DFT results

Crystal; Symmetry; System; Theory; Remark; Result
cubic gallium arsenide; F4̄3m, #216; Sb substituting for As at the Ga core of a 90° Shockley partial, Burgers vector 1/6⟨112⟩, line along ⟨110⟩, glide plane (111), core structure: glide set, with the double-period reconstruction, one defect per 16.0 Å of line; HSE06 on r2SCAN geometries; the same calculation in r2SCAN missed its lab check in Si; "segregation energy to the dislocation with EF at VBM + 0.45 eV, sign chosen so that positive means attraction 0.52 eV; segregation energy to the dislocation with EF at VBM + 1.19 eV, sign chosen so that positive means attraction 0.41 eV"
atomic O on the Ni-terminated δ-Ni2Si(100) surface; -; a, b, c labelled so that b < a < c, 1.9 O atoms per square nanometre, lowest-energy site; rev-vdW-DF2; "this method missed its lab check on pure metals; the clean slab may be magnetic"; E_ads(O) vs. H₂O(g) − H₂(g) (exothermic if < 0) -0.28 eV
non-crystalline HfO₂ layer over a non-crystalline InGaZnO₄ underlayer; -; "O vacancy with added F (charge +1; 0.9 Å into the amorphous InGaZnO4 from the interface; nearest its centre are F at 0.0 Å, In at 2.1 Å and Zn at 2.1 Å) in a stack"; PBEsol on HSE06 geometries; "atoms' shifts narrowly missed their lab check; one small model of the interface; includes a wider rearrangement of the stack"; "defect-induced initial-state In 3d CLS of a single atom at 2.1 Å from the centre of the defect 0.10 eV; defect-induced initial-state Zn 2p CLS of a single atom at 2.1 Å from the centre of the defect -0.15 eV; defect-induced initial-state O 1s CLS of a single atom at 2.6 Å from the centre of the defect 0.09 eV; defect-induced initial-state O 1s CLS of a single atom at 2.7 Å from the centre of the defect 0.01 eV; defect-induced initial-state Hf 4f CLS of a single atom at 2.7 Å from the centre of the defect -0.39 eV; initial-state ΔBE(O 1s) due to the defect (single atom, 3rd highest ΔBE of 3 site types 2.9 Å from defect center) 0.11 eV"
interstitial O near the interface of amorphous HfO2 on amorphous InGaZn4O7; -; 4.0 Å into the amorphous InGaZn4O7 from interface 2, bonded to 1 O at charge +2, bonded to 4 Zn at charge -2; HISS; "one site in one model; a metastable level in HSE06; the same calculation in HSE06 missed its lab check"; Fermi level above the amorphous InGaZn₄O₇ VBM at which charge states -1 and -2 have equal formation energy 1.91 eV
gallium nitride; -; V_{N}-Zn_{Ga} associate, charge +1, spin 1/2, about Cs symmetry, nucleus: Ga with 4 N at 1.93 to 2.00 Å, 5.28 Å from the atom with the most spin, mean of 2 alike; DD-PBE0 on HSE06 geometries; this charge is never the stable one; "CQ(⁶⁹Ga) 15.8 MHz; ∫(ρ↑ − ρ↓) dV over the atom's Voronoi cell 0.004 electrons"
a-GaZnO (Ga:Zn = 1:2); -; "Zn atom (with a share of the trapped electrons; neighbours O at 2.01, 2.02, 2.10 and 2.45 Å; nearest metal Zn at 2.61 Å; 1.61 Å from the defect) at an O vacancy (charge 0; the missing O was bonded to 4 Zn; nearest metals Zn at 1.5 Å, Zn at 1.6 Å, Zn at 1.9 Å, Zn at 2.2 Å and Zn at 3.1 Å)"; LAK ΔSCF on r2SCAN geometries; "not checked against measurements; a learned potential made the glass"; Zn 2p core-level shift (CLS) from the mean Zn binding energy in the pristine film 0.30 eV
the gas-phase dissociative ionization e⁻ + Fe(CO)4(NMe3) → Fe(CO)3(NMe3) + CO⁺ + 2 e⁻; -; -; r2SCAN-D4//ωB97X-D3(BJ); "not checked against measurements; the double hybrid and the other functionals disagree"; 0 K thermochemical threshold energy 15.29 eV
non-crystalline HfO₂ layer over a non-crystalline InGa₃Zn₂O₈ underlayer; -; "interstitial H (charge +1; 0.9 Å into the amorphous InGa3Zn2O8 from the interface; nearest its centre are H at 0.0 Å, O at 1.0 Å and O at 1.6 Å) in a stack"; PBEsol on HSE06 geometries; "atoms' shifts narrowly missed their lab check; one small model of the interface"; "defect-induced initial-state Zn 2p CLS of a single atom at 2.7 Å from the centre of the defect 0.13 eV; defect-induced initial-state Ga 2p CLS of a single atom at 2.7 Å from the centre of the defect 0.17 eV; defect-induced initial-state Hf 4f CLS of a single atom at 2.7 Å from the centre of the defect 0.21 eV; defect-induced initial-state O 1s CLS of a single atom at 2.8 Å from the centre of the defect 0.31 eV; defect-induced initial-state O 1s CLS of a single atom at 2.9 Å from the centre of the defect 0.16 eV; defect-induced initial-state Ga 2p CLS of a single atom at 3.3 Å from the centre of the defect 0.19 eV"
cubic purple plague; Fm3̄m, #225; bound Br–vacancy pair, with the vacancy on the Au site,; r²SCAN; "not checked against measurements; the lowest interstitial has a host atom off its site, which may take a high barrier to reach; in the undisturbed crystal it would dissolve less, bind to vacancies much more strongly and perhaps move faster"; "base-10 logarithm of the number of vacancies per host atom needed to bind half of the bromine atoms at 100 °C -44.3; base-10 logarithm of the number of vacancies per host atom needed to bind half of the bromine atoms at 400 °C -24.7; base-10 logarithm of the number of vacancies per host atom needed to bind half of the bromine atoms at 800 °C -15.6"
As dangling-bond centre with one As, one Ga and one In neighbour near the interface of Al₂O₃ and As-terminated In₀.₅Ga₀.₅As(001); -; 1.4 Å into the In0.5Ga0.5As from interface 2, the lower As-terminated (001) face of In0.5Ga0.5As against Al2O3, total charge 0, reaction: among the atoms of As• + H2S, a step that forms As-S; RPBE; "one path at one site in one model; a more direct path may be much lower; a doubtful saddle; no saddle lies above both ends; not checked against measurements"; activation energy of the reverse reaction 0.32 eV
a-InGaZnO₄ (cooling rate 270 K/ps); -; "O atom (bonded to 1 In and 3 Zn; 3.48 Å from the defect) at two interstitial H from a split H2 (charge 0; as one H on metal and a hydroxyl; the metals nearest to either H are Zn at 1.7 Å, In at 2.1 Å, Zn at 2.5 Å, Zn at 2.5 Å and In at 2.7 Å)"; HSE06 on r2SCAN geometries; "such values missed their lab check; a learned potential made the glass"; C_Q(¹⁷O) 1.58 MHz
B-doped silica glass with B/Si = 4/15 (simulated as Si₃₀B₈O₇₂); -; reaction B-O + HCl → B-Cl + H-O of one molecule with one B-O bond, attack on B with 3 O ligands, at one bond of length 1.36 Å selected for a low TS, leaving O attached to 1 B and 1 Si at 138° relative to the bond; r2SCAN on r2SCAN+rVV10 geometries; "the same calculation in r2SCAN+rVV10 missed its lab check on reaction energies; the glass is a bond-switching model; the attacked bond doesn't fully break"; ΔEr with respect to the isolated gas molecule and the empty glass host (exothermic if < 0) 0.27 eV